{"formula": "SnSi2O6", "sg": "C2", "case": "at 9 GPa", "xc": "PBE", "computed minimum direct band gap [eV]": 3.471}
{"formula": "ordered In0.6Ga0.4P0.8As0.2", "sg": "R3m", "case": "at p = 8 GPa", "xc": "PBE+D3", "computed minimum direct band gap [eV]": 0.881}
{"formula": "SnSi2Ge3", "sg": "I-4m2", "case": "+1.5% (001) biaxial strain", "xc": "PBE0", "computed minimum direct band gap [eV]": 1.292}
{"formula": "ordered Ba0.5Ca0.5HfO3", "sg": "I-42m", "case": "at p = 4.5 GPa", "xc": "PBEsol", "computed minimum direct band gap [eV]": 4.186}
{"formula": "MgSnF4", "sg": "Pmn2_1", "xc": "HSE06@PBE", "computed minimum direct band gap [eV]": 4.929}
{"formula": "ordered MgGe0.5Si0.5N2", "sg": "Pc", "xc": "HSEsol", "computed minimum direct band gap [eV]": 5.062}
{"formula": "Cd4SSe2Te", "sg": "Pm", "xc": "HSE06@PBE", "computed minimum direct band gap [eV]": 1.009}
{"formula": "ordered Ba0.5Sr0.5HfO3", "sg": "P4/mmm", "case": "applied [110]–[001] shear of +3.6%", "xc": "HSE06@PBE", "computed minimum direct band gap [eV]": 5.480}